DFT results

Calculations on 2H-tungsten diselenide with r2SCAN+rVV10 yield a density of 9.15 g/cm³, an energy above competing phases of -614 meV/atom and a cohesive energy of 5.21 eV/atom. Measurements on it find a density of 9.35 g/cm³ (2H) and a cohesive energy of 5.13 eV per atom (heats of formation).
With r2SCAN, we obtain for Fe2Mn2O5 (C2/m, monoclinic) a density of 5.10 g/cm³, an energy above competing phases of 37 meV/atom, a cohesive energy of 5.12 eV/atom and a states at Fermi level of 0.05 per eV per atom.
With r2SCAN, we obtain for CaH6HoNa (P-6, hexagonal) a density of 3.88 g/cm³ and an energy above competing phases of -17 meV/atom.
Calculations on Co3SnTi2 (P-3m1, trigonal) with r2SCAN yield a density of 7.88 g/cm³, an energy above competing phases of -2 meV/atom, a cohesive energy of 4.85 eV/atom and a states at Fermi level of 0.15 per eV per atom.
With r2SCAN, we obtain for barium cerate (BaCeO3) (Imma, orthorhombic) a density of 6.30 g/cm³, an energy above competing phases of -38 meV/atom and a cohesive energy of 6.33 eV/atom. As measured, BaCeO3 (tetragonal perovskite) has a density of 6.363 g/cm³ (theoretical density).
With r2SCAN+U, we obtain for TlCuNiF6 (F-43m) a density of 6.04 g/cm³, an energy above competing phases of 117 meV/atom and a states at Fermi level of 0.40 per eV per atom.
With r2SCAN, we obtain for Cl2ORb4 (I4/mmm, tetragonal) a density of 2.96 g/cm³, an energy above competing phases of 39 meV/atom and a cohesive energy of 2.90 eV/atom.
Calculations on AlAsO6Pb2 (Pmn2_1, orthorhombic) with r2SCAN yield a density of 6.20 g/cm³, an energy above competing phases of 80 meV/atom and a cohesive energy of 4.73 eV/atom.
Calculations on Ac2Ni2O5 (P4/mmm, tetragonal) with r2SCAN+U yield a density of 8.92 g/cm³ and an energy above competing phases of 87 meV/atom.
Calculations on Na2W2O7 (I4/mmm) with r2SCAN yield a density of 6.09 g/cm³, an energy above competing phases of 154 meV/atom and a cohesive energy of 5.64 eV/atom.
With r2SCAN+rVV10, we obtain for Cs2PdI2Cl2 (Cmce) a density of 4.47 g/cm³ and a cohesive energy of 3.09 eV/atom.
With r2SCAN+rVV10, we obtain for I6TaV (P-31m, trigonal) a density of 5.78 g/cm³, an energy above competing phases of 16 meV/atom and a cohesive energy of 3.39 eV/atom.
Calculations on BiGdO6Ra2 (Fm-3m, cubic) with r2SCAN yield a density of 9.09 g/cm³, an energy above competing phases of -117 meV/atom and a cohesive energy of 5.21 eV/atom.
Calculations on NbPZr (P6_3mc, hexagonal) with r2SCAN yield a density of 6.23 g/cm³, a cohesive energy of 5.88 eV/atom and a states at Fermi level of 0.295 per eV per atom.
With r2SCAN, we obtain for FeHfRu2 (Fm-3m, cubic) a density of 12.04 g/cm³, a cohesive energy of 6.25 eV/atom and a states at Fermi level of 0.663 per eV per atom.
With r2SCAN+D4, we obtain for Ge2Te (P-3m1, trigonal) a density of 5.73 g/cm³, an energy above competing phases of 91 meV/atom and a states at Fermi level of 0.10 per eV per atom.